Calculated properties

rhombohedral ZnPtSrBa (R3m), point defect Ca_Sr, 1 in 7 / MS-B86bl / electronic DOS in a window of about ±0.4 eV centered on the Fermi energy: 0.718 states/eV per atom